DFT results

When the H interstitial (H_i) in ferroelectric TaLiO3 [R3c] is calculated with DFT-r2SCAN, the shortest H–Ta bond length, q = -1 is 1.70 Å.
We ran DFT-r2SCAN on a H-on-O substitution (H_O) in B-Ta2O5 (8f Wyckoff site, 2 Ta neighbours, mean distance 1.92 Å) and found that its shortest H–Ta bond length, q = 0 is 1.89 Å and its off-center displacement of H (charge state 0) is 0.07 Å.